compound & system & method & remark & result \\
\hline
bare Ta(110) surface & ordered monolayer of the sulfonic acid C18H38O3S (R-SO3H → RSO3* + ½ H2, R = octadecyl), 3.72 molecules per nm², 2 per cell & rev-vdW-DF2 & not checked against measurements & per-molecule reaction energy ΔE$_{r}$ (from the uncoated surface and gaseous reactant, ΔE$_{r}$ < 0 favorable) -3.95 eV; energy change per unit area on reaction of the gas with the uncoated surface (negative if energy is released) -14.7 eV/nm²; surface work function prior to functionalisation 4.98 eV \\
bare Au(111) surface & ordered monolayer of the carboxylic acid C13H23F3O2 (R-COOH → RCOO* + ½ H2, R = 12,12,12-trifluorododecyl), 3.92 molecules per nm², 2 per cell & BEEF-vdW on rev-vdW-DF2 geometries & not checked against measurements; without the herringbone reconstruction & per-molecule reaction energy ΔE$_{r}$ (from the uncoated surface and gaseous reactant, ΔE$_{r}$ < 0 favorable) -0.31 eV; surface work function prior to functionalisation 5.39 eV \\